DFT results

aqueous half-reaction [MoCl3(OH)(H2O)2] + H⁺ + e⁻ ⇌ [MoCl3(H2O)3] / ωB97M-V/SMD//B3LYP-D4 with 12 explicit outer waters (remark: the method's mean absolute error on like measurements is 0.19 V) / standard reduction potential on the SHE scale: 0.53 V
the aqueous half-reaction [VO(OH)2(H2O)2] + H2O + H⁺ + e⁻ ⇌ [V(OH)3(H2O)3] / ωB97M-V/SMD//B3LYP-D4 with no outer waters (remark: this method missed its lab check; the method's mean absolute error on like measurements is 0.49 V) / standard reduction potential on the SHE scale: 0.25 V